First-principles data

At the r2SCAN meta-GGA level, ZnBaOTe (No. 160) shows an E_f of -1.84 eV atom⁻¹.